compound  symmetry  system  functional  result
Zn$_2$NaBO$_3$F$_2$  R$\bar{3}$c  5 GPa  optB88-vdW  enthalpy difference with respect to the R32 structure 0.000 meV/atom
MgCaSrBaSi$_2$O$_8$  P3m1  -  rigid-ion Morse (force field)  average volume per atom 13.2 Å3/atom
Hf2ZrTiO8  P-42m  +0.8% uniaxial strain along [100]  GGA-PBE  average volume per atom 11.0 Å3/atom
TiZr$_2$HfN$_4$  Pmm2  -0.75% [100] uniaxial strain  PET-MAD-S 1.6 (machine-learned potential)  average volume per atom 11.4 Å3/atom